BeZn3Te4(100) [P-43m] by r2SCAN+rVV10 => surface energy per unit area 0.63 J/m^2
Ti3MoC3 [Cmcm] by the RPA on formation and cohesion (on r2SCAN's orbitals) => RPA atomization energy per atom 6.62 eV atom⁻¹
Ti3PbO7 [P21/m] by HSE06 => formation energy from the elements -2.84 eV atom⁻¹
MgZn2S3 [Cc], (101) surface by r2SCAN+rVV10 => surface energy per unit area 0.71 J/m^2
Y5InTe4 [Immm] by r2SCAN+rVV10 => G 30 GPa, elastic modulus 77 GPa
Ta4Ba3O12F2 [R-3m] by HSE06 => calculated minimum vertical gap between the valence and conduction bands 5.10 eV, calculated band gap with SOC 4.72 eV
TmSm2Si2 [P4/mbm] by r²SCAN (remark: 4f moments left out; the magnetic order is undecided) => maximum on-site magnetic moment 0.07 μ_B, magnetization 0.04 T, abs(P(EF)) 0.00 %, E(lowest non-FM order) − E(FM) 1 meV per magnetic atom
Ta3W4 [I4/mmm], dilute Cu solute by r²SCAN => enthalpy of solution of Cu 1.47 eV, solution energy of Cu at the solubility limit 1.47 eV, V(cell with one Cu solute) − V(pristine cell) -2.0 Å³, heat of solution at saturation minus that from the element 0.00 eV
La4Si3 [I-43d] by r2SCAN+rVV10 => net spin moment 0.00 μB/atom
Ca16Cr15AsO48 [P-1] by r2SCAN+U => G 107 GPa, elastic modulus 271 GPa
SnCu2BaSe4 [Ama2] by r²SCAN => ion-clamped dielectric constant (r²SCAN) 8.67
chalcopyrite SnBeAs2 by r²SCAN => ion-clamped dielectric constant (r²SCAN) 11.41
sulvanite-type NbCu3Te4 by HSEsol => net spin moment 0.00 μB/atom
InBiO4 [Cmmm] by r2SCAN+rVV10 => G 64 GPa, elastic modulus 170 GPa
Ca6Si2O [P21/c], Cl_{i} center by the study of a defect (r2SCAN, against HSE06's band edges) => defect formation enthalpy at mid-gap EF under the growth conditions most favourable to the defect 0.69 eV, formation energy of the interstitial with the Fermi level at midgap, referenced to the pure element -3.44 eV
ZnNaPO4(10-2) [P21/c] by r2SCAN+rVV10 => surface energy per unit area 0.62 J/m^2